Calculated properties

Within PBEsol, oxygen diffusion along the Σ5 (310)[001] symmetric tilt grain boundary in fcc silver (remark: the same calculation in r2SCAN missed its lab check) is found to have a segregation energy from its most stable site in bulk Ag (negative if bound) of -0.91 eV.